Calculated properties

1. beta-Si3N4 (space group P63/m), O on N's site next to P on Si's site, in its lowest form at each charge: DD-r2SCAN (remark: not checked against measurements) relaxation volume of the defect with charge 0 0.0 Å3, dE_f/dε for biaxial strain in the (001) plane, tension positive, q = 0 -114 meV/%, strain derivative of the defect formation energy for uniaxial stress along [100] (tensile strain positive), charge state 0, minimum over defect orientations -67 meV/%, strain sensitivity of the defect formation energy under [100] uniaxial tensile stress, signed maximum over orientations (q = 0) 16 meV/%
2. Nb (space group Im-3m), Co on Nb's site: r²SCAN (remark: the same calculation in PBEsol missed its lab check) V_rel -7.2 Å3, strain derivative of the formation energy under tensile biaxial strain in the (110) plane 37 meV/%, strain derivative of the defect formation energy under uniaxial tension along [100] 24 meV/%